Simulation summary

- titanium at the Σ9 (114)[11̄0] symmetric tilt grain boundary in bcc tungsten, solute swapped for a W atom 2.9 Å from the plane of the boundary, one per 0.85 nm² of boundary area: DFT (r2SCAN) (remark: this method missed its lab check) E_seg relative to a substitutional site in bulk W (negative if bound) 0.13 eV